Computed values

| formula | symmetry | theory | volume per atom [Å^3/atom] |
|---|---|---|---|
| MgZn2Be2Te5 (magnesium zinc beryllium telluride) | Pc | r²SCAN+rVV10 | 27 |